First-principles data

HSE06+rVV10 on r2SCAN+rVV10 geometries run on one potassium atom on free-standing graphene with a double vacancy whose 4 edge atoms are replaced by oxygen (remark: the same calculation in r2SCAN+rVV10 missed its lab check) finished: binding energy at the global-minimum site with respect to the free atom, positive if bound = 1.90 eV, relative energy of the permeation transition state (reference: isolated atom) = 1.62 eV, ΔE_min (ref. adatom on pristine sheet) = -0.56 eV, E_TS for penetration vs. adatom on the pristine sheet = 2.96 eV